First-principles data

When the (010) surface of Y2Ni2Sn (Immm) (8.3 Å film) is calculated with HSE, the theoretical bandgap energy is 0.00 eV.